SevenNet-0 (machine-learned potential) run on hexagonal Co2SrBaO6 [P-6m2, #187] finished: V/N = 13 Å³/atom
DFT-LDA run on tetragonal Ga2CuTe4 [P-42m, #111] finished: bulk modulus B = 43 GPa